{"formula": "tetragonal tin lead selenide SnPbSe2", "sg": "P4/mmm, tetragonal", "xc": "SCAN", "remark": "doubtful: it includes the strain energy of another functional's geometry", "enthalpy of mixing ΔH_mix from the Fm-3m end members PbSe and SnSe [meV atom⁻¹]": 6.395}